r2SCAN meta-GGA gives hexagonal NbTiCN (P-6m2, #187) (cell parameters taken from NbMoCN) a D(E) averaged from about 0.2 eV below to about 0.2 eV above EF of 0.371 states/eV per atom.
DFT (PBEsol) predicts that tetragonal TiCuAl₄ (P4/mmm, #123) has an average volume per atom of 17.7 Å³/atom.
r2SCAN meta-GGA predicts that triclinic RbGaBrCl₂ (P1, #1) has an average volume per atom of 34.0 Å³/atom.
r2SCAN meta-GGA predicts that tetragonal Hf₄RhAg (P4/mmm, #123) has a 300 K lattice-scattering resistivity in the basal plane of 16.76 μΩ-cm, a phonon-limited electrical resistivity ρc at room temperature of 52.46 μΩ-cm, a λ of 0.255 and an electron mean free path λ (300 K) of 8.395 nm.